{"compound": "(10-11) PtAg2 surface", "space_group": "P-3m1", "system": "t_film = 11.4 Å", "method": "HISS", "vacuum work function [eV]": 4.4}
{"compound": "(100) Rh2Pt surface", "space_group": "I4/mmm", "system": "t_film = 5.4 Å", "method": "r2SCAN", "vacuum work function [eV]": 5.0}
{"compound": "(110) V2MoCr surface", "space_group": "Fm-3m", "system": "t_film = 12.6 Å", "method": "r²SCAN+rVV10", "vacuum work function [eV]": 4.8}
{"compound": "Ru2IrO6", "system": "(0001)-oriented slab, ~8 Å slab cut parallel to {111} of the cubic parent structure, with S occupying the outermost O sites", "method": "LDA", "vacuum work function [eV]": 5.0}